Simulation summary

r2SCAN predicts that an O atom (bonded to 4 Ga at 1.90 to 2.17 Å) in amorphous gallium-zinc oxide (5:1 Ga:Zn) (sample 1, generated by quenching, no defect introduced) (remark: such values missed their lab check; a learned potential made the glass) has a C_Q (e²qQ/h) of ¹⁷O of 2.70 MHz and a η (EFG) of 0.72.